Calculated properties

- Mo3S4SeTe [Cm], sheet, 1 layer: r2SCAN+D3(BJ) (remark: doubtful) ionization energy 5.5 eV
- Cd2ZnTe3 [Imm2], (010) surface, 13.5 Å film: PBEsol ionization energy 5.2 eV
- trigonal HfSSe [P-3m1], sheet, 4 layers: PBE+D3(BJ) ionization energy 5.7 eV
- orthorhombic ordered In0.6Al0.4As [Imm2], (100) slab, 4.2 Å film: PBE+D3 ionization energy 5.3 eV